Calculated properties

zirconium copper antimonide ZrCu5Sb [P4/mmm]
functional: hybrid DFT (HSE06)
min. optical phonon freq. at Γ (imag. as negative): 23.63 cm^-1

MgBe5S2Te4 [P3m1], +3% uniaxial strain along [0001], other dimensions held
functional: CHGNet 0.3.0+D3(BJ) (machine-learned potential)
min. optical phonon freq. at Γ (imag. as negative): 26.56 cm^-1